Simulation summary

| crystal | space group | case | measured | method | remark | formation energy from the elements [eV/atom] |
|---|---|---|---|---|---|---|
| Au6Cu5 | #71 | - | - | BEEF-vdW | doubtful: it includes the strain energy of another functional's geometry | 0.02 |
| MoAs2 | Cmc21 | - | - | WC | doubtful: it includes the strain energy of another functional's geometry | -0.26 |
| Zr2NiS4 | #8 | - | - | PBEsol | - | -1.46 |
| CuAlSTe | #9 | - | - | PBEsol | - | -0.53 |
| CdSn4Te5 | #139 | - | - | r2SCAN+SOC | doubtful: it includes the strain energy of another functional's geometry | -0.27 |
| La2Ni2Pd4B | #139 | - | - | r2SCAN | - | -0.55 |
| SeO2 | #92 | - | SeO2 (P42/mbc): formation enthalpy -53.8 kcal/mol (298 K) | PBEsol | - | -0.71 |
| AgRh3Ni5 | #42 | - | - | PET-OMat-S (machine-learned potential) | - | 0.14 |
| TaPt4Zn3 | #123 | - | - | vdW-DF-cx | doubtful: it includes the strain energy of another functional's geometry | -0.63 |
| BaV2CoO8 | P-3 | - | - | PBEsol | doubtful | -2.19 |
| VW3Rh8 | #12 | - | - | PBEsol | doubtful: it relaxed to a cell whose proportions differ from the given one's by over 8% | -0.20 |
| In2Ga3P4As | Cm | - | - | PBEsol | - | -0.29 |
| ordered Hf2.5Zr0.5O | #5 | - | - | r2SCAN | - | -1.52 |
| Ge2SbAsF10 | P1 | - | - | LDA | doubtful: it includes the strain energy of another functional's geometry | -2.29 |
| Y8SnSb3Te4 | #166 | - | - | TM | doubtful: it includes the strain energy of another functional's geometry | -1.32 |
| In2AlAs3 | #20 | - | - | rMS-RPBEl | doubtful: it includes the strain energy of another functional's geometry | -0.32 |
| Zr4GeC2S | #187 | - | - | WC | doubtful: it includes the strain energy of another functional's geometry | -1.25 |
| W2S2SeTe | Cm | sheet, 1 layer | - | rev-vdW-DF2 | - | -0.55 |
| NaLi3C2O6 | P-3m1 | - | - | SevenNet-l3i5+D3(BJ) (machine-learned potential) | - | -1.77 |
| V12Cr2FeRu | #139 | - | - | PET-OMat-S (machine-learned potential) | - | -0.13 |
| SrWGaO5 | #15 | - | - | r2SCAN | - | -2.49 |
| Cs2Rb2Cd4Sb3As | #107 | - | - | PBEsol | - | -0.39 |
| AgTeI | C2/m | - | - | PBEsol | - | -0.22 |
| Cs3GaF6 | R-3 | - | - | r2SCAN+SOC | doubtful: it includes the strain energy of another functional's geometry | -3.04 |
| RhNiCu2 | #166 | - | - | MS-B86bl | doubtful: it includes the strain energy of another functional's geometry | 0.08 |
| Cu4Al3GaTe8 | #5 | - | - | PBEsol | - | -0.28 |
| BaPtO3 | #12 | - | - | LDA | doubtful: it includes the strain energy of another functional's geometry | -1.84 |
| PtV2Te6 | #12 | - | - | r2SCAN+D3(BJ)-ATM | doubtful: it includes the strain energy of another functional's geometry | -0.43 |
| Ti6AsPO | #8 | - | - | WC | - | -1.34 |
| ordered Pd4Te0.5S0.5 | #81 | - | - | rev-vdW-DF2 | - | -0.18 |
| Ti8In | #139 | - | - | SG4 | doubtful: it includes the strain energy of another functional's geometry | -0.06 |
| LaZr2Ga2 | #139 | - | - | r2SCAN | - | -0.49 |